Computed values

O dangling bond (backed by one Ge) with F in place of the O near the interface of GeO2 on Ge(001) (model 2), 4.3 Å into the a-GeO₂ from interface 2 | HSE06 (remark: one site in one model; shallow levels aren't counted) | stable charge state throughout the Ge band gap 0.00 e